First-principles data

| crystal | system | functional | DOS near EF (about ±0.2 eV) [states/eV per atom] |
|---|---|---|---|
| rutile IrO2(100) | film 4.5 angstroms in thickness | DFT (PBEsol) | 0.918 |